DFT results

Crystal & Space group & Method & Result \\
\hline
monoclinic NaMn(SO$_{4}$)$_{2}$ & C2/m, monoclinic & r2SCAN+U & mean Bader atomic volume of sodium 8.9 Å³; mean Bader atomic volume of manganese 7.8 Å³; mean Bader atomic volume of sulfur 3.5 Å³; mean Bader atomic volume of oxygen 15.1 Å³ \\
monoclinic Y$_{4}$NiPd & C2/c, monoclinic & r²SCAN & mean Bader atomic volume of yttrium 21.5 Å³; mean Bader atomic volume of nickel 28.6 Å³; mean Bader atomic volume of palladium 38.7 Å³ \\
tetragonal Y$_{3}$ScGa$_{12}$ & P4/mmm, tetragonal & r²SCAN & mean Bader atomic volume of yttrium 15.1 Å³; mean Bader atomic volume of scandium 11.5 Å³; mean Bader atomic volume of gallium 20.0 Å³ \\
La2Co2SnC & Immm & r²SCAN & mean Bader atomic volume of lanthanum 23.1 Å³; mean Bader atomic volume of cobalt 16.6 Å³; mean Bader atomic volume of tin 28.3 Å³; mean Bader atomic volume of carbon 13.8 Å³ \\
tetragonal Cs$_{2}$SnI$_{2}$Cl$_{4}$ & I4/mmm, tetragonal & r2SCAN+rVV10 & mean Bader atomic volume of cesium 38.5 Å³; mean Bader atomic volume of tin 14.0 Å³; mean Bader atomic volume of iodine 45.9 Å³; mean Bader atomic volume of chlorine 32.5 Å³ \\
triclinic C$_{18}$H$_{16}$B$_{2}$F$_{8}$N$_{4}$ & P$\bar{1}$, triclinic & r2SCAN+rVV10 & mean Bader atomic volume of carbon 9.7 Å³; mean Bader atomic volume of hydrogen 5.5 Å³; mean Bader atomic volume of boron 1.0 Å³; mean Bader atomic volume of nitrogen 13.3 Å³; mean Bader atomic volume of fluorine 15.7 Å³ \\
Y2Ir3CuGa4 & P-4m2 & r²SCAN & mean Bader atomic volume of yttrium 15.2 Å³; mean Bader atomic volume of iridium 24.9 Å³; mean Bader atomic volume of copper 14.3 Å³; mean Bader atomic volume of gallium 14.2 Å³ \\
orthorhombic Ca$_{3}$Al$_{5}$ & Cmcm, orthorhombic & r²SCAN & mean Bader atomic volume of calcium 15.5 Å³; mean Bader atomic volume of aluminum 29.1 Å³ \\